{"formula": "C₂NZr₆", "sg": "P3̄1m", "case": "Hf-for-Zr substitution, 1 of 18 replaced", "xc": "PBEsol", "substitutional energy [eV]": -0.03}